With HSE06 on r²SCAN geometries, we obtain for an O atom (bonded to 4 In at 2.08 to 2.43 Å) in amorphous In-Ga-Zn-O (In:Ga:Zn = 2:3:1) (quenched sample no. 5, free of defects) (remark: such values missed their lab check; a learned potential made the glass) a NQCC C_Q for ¹⁷O of 2.95 MHz. Calculations on an O atom (bonded to 3 In and 1 Zn; 3.66 Å from the defect) at an O vacancy holding one H (charge +1; as H on metal; the missing O was bonded to 3 In and 1 Zn; nearest metals In at 2.0 Å, Zn at 2.2 Å, In at 2.2 Å, In at 2.7 Å and Zn at 3.3 Å) in non-crystalline In-Zn oxide of metal composition In:Zn = 2:1 with LAK on r²SCAN geometries (remark: such values missed their lab check; a learned potential made the glass) yield a NQCC C_Q for ¹⁷O of -1.80 MHz. With r2SCAN meta-GGA, we obtain for an O atom (bonded to 1 Ga and 3 Zn at 1.83 to 2.09 Å) in non-crystalline Ga-Zn oxide of metal composition Ga:Zn = 1:1 (quenched sample no. 6, free of defects) (remark: such values missed their lab check; a learned potential made the glass) a NQCC C_Q for ¹⁷O of -3.34 MHz and an asymmetry η_Q of the quadrupole coupling tensor of 0.32. With r2SCAN meta-GGA, we obtain for an O atom (bonded to 3 In; 2.84 Å from the defect) at interstitial H (charge -1; as H on metal; nearest metals In at 1.8 Å, In at 2.2 Å, Zn at 2.4 Å, Ga at 3.1 Å and Ga at 3.3 Å) in amorphous InGaZnO4 (remark: such values missed their lab check; a learned potential made the glass; usually not the lowest form at this charge; includes a lasting rearrangement of the glass) a NQCC C_Q for ¹⁷O of 4.10 MHz and an asymmetry η_Q of the quadrupole coupling tensor of 0.35. With LAK on r²SCAN geometries, we obtain for an O atom (bonded to 3 In; 3.52 Å from the defect) at interstitial H (charge -1; as a hydroxyl; nearest metals Ga at 2.5 Å, In at 2.6 Å, Ga at 2.8 Å, In at 2.9 Å and Ga at 2.9 Å) in amorphous In-Ga oxide (In:Ga = 1:2) (remark: such values missed their lab check; a learned potential made the glass; metals trap two of the electrons, and in HSE06 such forms are almost never as stable as charge +1; includes a lasting rearrangement of the glass; the sign means little, as η is near 1) a NQCC C_Q for ¹⁷O of 4.50 MHz. With r2SCAN meta-GGA, we obtain for an O atom (bonded to 3 In and 1 Ga at 1.87 to 2.26 Å) in non-crystalline In-Ga oxide of metal composition In:Ga = 2:1 (quenched sample no. 6, free of defects) (remark: such values missed their lab check; a learned potential made the glass) a NQCC C_Q for ¹⁷O of 1.63 MHz and an asymmetry η_Q of the quadrupole coupling tensor of 0.62. With HSE06 on r²SCAN geometries, we obtain for an O atom (bonded to 3 Ga at 1.82 to 2.00 Å) in amorphous Ga2O3 (defect-free, quenched sample 5) (remark: such values missed their lab check; a learned potential made the glass) a NQCC C_Q for ¹⁷O of 6.11 MHz. With r2SCAN meta-GGA, we obtain for an O atom (neighbours Ga at 1.85 Å (which has 4 O), Ga at 1.88 Å (4 O), Zn at 1.97 Å (4 O); 2.4 Å from the defect) at interstitial H (charge -1; as H on metal; nearest metals Zn at 1.6 Å, Zn at 2.0 Å, Zn at 2.4 Å, Ga at 2.5 Å and Ga at 2.9 Å) in non-crystalline Ga-Zn oxide of metal composition Ga:Zn = 1:2 (remark: such values missed their lab check; a learned potential made the glass; usually not the lowest form at this charge; includes a lasting rearrangement of the glass) a NQCC C_Q for ¹⁷O of 4.36 MHz and an asymmetry η_Q of the quadrupole coupling tensor of 0.45. Calculations on an O atom (bonded to 4 Zn; 3.14 Å from the defect) at an O vacancy holding one H (charge -1; as H on metal; the missing O was bonded to 1 In and 3 Zn; nearest metals Zn at 1.9 Å, Zn at 2.0 Å, Zn at 2.1 Å, In at 2.2 Å and Zn at 3.1 Å) in non-crystalline In-Zn oxide of metal composition In:Zn = 1:3 with r2SCAN meta-GGA (remark: such values missed their lab check; a learned potential made the glass; it may ionize in a larger cell; metals trap two of the electrons, and in HSE06 such forms are almost never as stable as charge +1) yield a NQCC C_Q for ¹⁷O of -2.54 MHz and an asymmetry η_Q of the quadrupole coupling tensor of 0.68. With HSE06 on r²SCAN geometries, we obtain for an O atom (bonded to 4 In; 3.61 Å from the defect) at an O vacancy holding one H (charge +1; as H on metal; the missing O was bonded to 3 In; nearest metals In at 2.1 Å, In at 2.3 Å, In at 2.5 Å, In at 3.1 Å and In at 3.2 Å) in amorphous In-Ga-Zn-O (In:Ga:Zn = 4:1:1) (remark: such values missed their lab check; a learned potential made the glass) a NQCC C_Q for ¹⁷O of -2.57 MHz. With r2SCAN meta-GGA, we obtain for an O atom (bonded to 4 In; 3.48 Å from the defect) at interstitial H (charge -1; as H on metal; nearest metals In at 1.8 Å, In at 2.3 Å, In at 2.4 Å, In at 3.6 Å and In at 3.7 Å) in non-crystalline In-Zn oxide of metal composition In:Zn = 5:1 (remark: such values missed their lab check; a learned potential made the glass; usually not the lowest form at this charge; includes a lasting rearrangement of the glass) a NQCC C_Q for ¹⁷O of 1.96 MHz and an asymmetry η_Q of the quadrupole coupling tensor of 0.77. With r2SCAN meta-GGA, we obtain for an O atom (bonded to 2 Ga and 1 Zn; 3.32 Å from the defect) at two interstitial H from a split H2 (charge 0; as one H on metal and a hydroxyl; the metals nearest to either H are Zn at 1.7 Å, Zn at 1.8 Å, Ga at 2.3 Å, Zn at 2.5 Å and In at 2.7 Å) in amorphous In-Ga-Zn oxide (In:Ga:Zn = 1:3:6) (remark: such values missed their lab check; a learned potential made the glass) a NQCC C_Q for ¹⁷O of 5.43 MHz and an asymmetry η_Q of the quadrupole coupling tensor of 0.66. Calculations on an O atom (bonded to 3 In and 1 Ga; 2.91 Å from the defect) at an O vacancy holding one H (charge +1; as H on metal; the missing O was bonded to 3 In and 1 Ga; nearest metals Ga at 1.8 Å, In at 2.2 Å, In at 2.3 Å, In at 2.8 Å and Ga at 3.4 Å) in non-crystalline In-Ga oxide of metal composition In:Ga = 3:1 with HSE06 on r²SCAN geometries (remark: such values missed their lab check; a learned potential made the glass) yield a NQCC C_Q for ¹⁷O of 1.60 MHz. Calculations on an O atom (bonded to 3 Ga; 3.93 Å from the defect) at an O vacancy (charge +2; the missing O was bonded to 3 Ga; nearest metals Ga at 2.1 Å, Ga at 2.1 Å, Ga at 2.6 Å, Ga at 2.8 Å and Zn at 2.9 Å) in non-crystalline Ga-Zn oxide of metal composition Ga:Zn = 2:1 with HSE06 on r²SCAN geometries (remark: such values missed their lab check; a learned potential made the glass) yield a NQCC C_Q for ¹⁷O of 5.49 MHz. Calculations on an O atom (bonded to 1 In and 3 Zn; 2.64 Å from the defect) at an O vacancy (charge 0; the missing O was bonded to 2 In and 2 Zn; nearest metals In at 1.4 Å, Zn at 1.7 Å, In at 2.6 Å, Zn at 2.7 Å and Zn at 3.0 Å) in amorphous In-Zn oxide (In:Zn = 1:1) with LAK on r²SCAN geometries (remark: such values missed their lab check; a learned potential made the glass; it may ionize in a larger cell) yield a NQCC C_Q for ¹⁷O of -1.80 MHz. Calculations on an O atom (bonded to 2 In, 1 Ga and 1 Zn at 1.86 to 2.27 Å) in amorphous In-Ga-Zn-O (In:Ga:Zn = 3:2:1) (quenched sample no. 8, free of defects) with HSE06 on r²SCAN geometries (remark: such values missed their lab check; a learned potential made the glass; the sign means little, as η is near 1) yield a NQCC C_Q for ¹⁷O of 2.29 MHz. Calculations on an O atom (bonded to 1 In, 1 Ga and 1 Zn; 3.03 Å from the defect) at interstitial H (charge +1; as a hydroxyl; nearest metals Ga at 2.4 Å, Zn at 2.4 Å, Ga at 2.9 Å, Zn at 3.0 Å and In at 3.3 Å) in amorphous In-Ga-Zn-O (In:Ga:Zn = 2:1:2) with HSE06 on r²SCAN geometries (remark: such values missed their lab check; a learned potential made the glass) yield a NQCC C_Q for ¹⁷O of -3.72 MHz. With LAK on r²SCAN geometries, we obtain for an O atom (bonded to 4 Zn; 3.41 Å from the defect) (the lower in coupling of 2 such) at interstitial H (charge +1; as a hydroxyl; nearest metals Zn at 2.2 Å, Zn at 2.4 Å, Zn at 2.6 Å, Zn at 2.7 Å and In at 2.8 Å) in amorphous In-Zn oxide (In:Zn = 1:5) (remark: such values missed their lab check; a learned potential made the glass) a NQCC C_Q for ¹⁷O of -0.97 MHz. With r2SCAN meta-GGA, we obtain for an O atom (of a hydroxyl; neighbours Ga at 1.90 Å (which has 4 O), In at 2.22 Å (6 O), In at 2.47 Å (6 O); H at 1.038 Å; 1.04 Å from the defect) at interstitial H (charge -1; as a hydroxyl; nearest metals Ga at 2.3 Å, Ga at 2.4 Å, In at 2.8 Å, In at 2.8 Å and Zn at 2.9 Å) in amorphous In-Ga-Zn-O (In:Ga:Zn = 1:1:2) (remark: such values missed their lab check; a learned potential made the glass; it may ionize in a larger cell; metals trap two of the electrons, and in HSE06 such forms are almost never as stable as charge +1; includes a lasting rearrangement of the glass) a NQCC C_Q for ¹⁷O of 4.08 MHz and an asymmetry η_Q of the quadrupole coupling tensor of 0.23. Calculations on an O atom (bonded to 4 Zn; 3.79 Å from the defect) at an O vacancy (charge +2; the missing O was bonded to 4 Zn; nearest metals Zn at 2.3 Å, Zn at 2.4 Å, Zn at 2.6 Å, Zn at 3.3 Å and Zn at 3.4 Å) in non-crystalline Ga-Zn oxide of metal composition Ga:Zn = 1:5 with r2SCAN meta-GGA (remark: such values missed their lab check; a learned potential made the glass; the sign means little, as η is near 1) yield a NQCC C_Q for ¹⁷O of 1.04 MHz and an asymmetry η_Q of the quadrupole coupling tensor of 0.95. With r2SCAN meta-GGA, we obtain for an O atom (bonded to 3 Ga at 1.84 to 2.02 Å) in non-crystalline Ga-Zn oxide of metal composition Ga:Zn = 5:1 (quenched sample no. 5, free of defects) (remark: such values missed their lab check; a learned potential made the glass) a NQCC C_Q for ¹⁷O of 4.39 MHz and an asymmetry η_Q of the quadrupole coupling tensor of 0.47. Calculations on an O atom (bonded to 2 In, 1 Ga and 1 Zn at 1.96 to 2.25 Å) in amorphous In-Ga-Zn-O (In:Ga:Zn = 2:1:3) (quenched sample no. 3, free of defects) with r2SCAN meta-GGA (remark: such values missed their lab check; a learned potential made the glass) yield a NQCC C_Q for ¹⁷O of 1.67 MHz and an asymmetry η_Q of the quadrupole coupling tensor of 0.73. Calculations on an O atom (bonded to 3 Ga at 1.87 to 1.89 Å) in amorphous In-Ga-Zn oxide (In:Ga:Zn = 1:4:1) (defect-free, quenched sample 5) with HSE06 on r²SCAN geometries (remark: such values missed their lab check; a learned potential made the glass) yield a NQCC C_Q for ¹⁷O of 6.18 MHz. With LAK on r²SCAN geometries, we obtain for an O atom (bonded to 3 Ga; 2.64 Å from the defect) at an O vacancy holding one H (charge -1; as H on metal; the missing O was bonded to 3 Ga; nearest metals Ga at 1.4 Å, Ga at 1.9 Å, Ga at 2.0 Å, Ga at 3.2 Å and Ga at 3.5 Å) in non-crystalline In-Ga oxide of metal composition In:Ga = 1:5 (remark: such values missed their lab check; a learned potential made the glass; metals trap two of the electrons, and in HSE06 such forms are almost never as stable as charge +1) a NQCC C_Q for ¹⁷O of 4.83 MHz.